Crystal, Symmetry, System, Method, Result
CdHgZn2S4, I-4, -, LDA, theoretical largest energy gap near the Fermi level 0.805 eV; theoretical energy separation between the highest filled and lowest empty states 0.805 eV
Zr2N2Te, P63/mmc, "(11-20) surface, 7.3 Å film", LDA, theoretical minimum direct band gap 0.642 eV
Li2TlAsSe3S, Cm, -, PBEsol, harmonic average of the effective mass of holes over crystal directions 0.434 mₑ; Voigt–Reuss–Hill shear modulus 12.91 GPa; modulus of elasticity (Hill average) 33.44 GPa; frequency of the highest optical mode at Γ in the computed cell 379.6 cm-1; excess enthalpy over a mechanical mixture of I-42m Li2TlAsS4 and I-42m Li2TlAsSe4 1.262 meV per atom; VRH Poisson's ratio 0.295
Li6Nb2PO6, P1, close pair, HISS, theoretical energy separation between the highest filled and lowest empty states 1.969 eV
CaYO4, Cm, -, PBEsol, N(E) within ~0.4 eV of EF 0.798 states/eV per atom
Cs2PbSbH, P21/m, -, HSE06, theoretical E_gap 0.72 eV
half-Heusler TiNiSb, -, -, vdW-DF-C09, N(E) within ~0.2 eV of EF 1.201 states/eV per atom; average electron speed at the Fermi level 2.327 10⁵ m/s
AuBiAs, P213, -, PET-MAD-S 1.6 (machine-learned potential), aggregate compressional wave velocity VP 3.104 km/s; vt (polycrystal) 1.423 km/s; θD^el 164.9 K